Simulation summary

At the r2SCAN on HSE06 geometries level, the vacancy-Si pair (V_N–Si_B) in cubic boron nitride (charge -1, spin 1/2, about C1 symmetry, nucleus: B with 4 N at 1.55 to 1.57 Å, 2.48 Å from the atom with the most spin) (remark: in a test radical the isotropic part was over 25% off the all-electron value) shows a ¹¹B Fermi contact term A_iso of 14.6 MHz and a ¹¹B anisotropic hyperfine constant b (A∥ = a + 2b) of 1.99 MHz.